Calculated properties

Si on Ga's site in wurtzite GaN (space group P63mc) (charge +1, C3v symmetry) was studied in r²SCAN, where its average distance between the defect Si atom and 4 neighboring N atoms equals 1.782 angstrom and its total magnetic moment (spin contribution) equals 0 Bohr magnetons.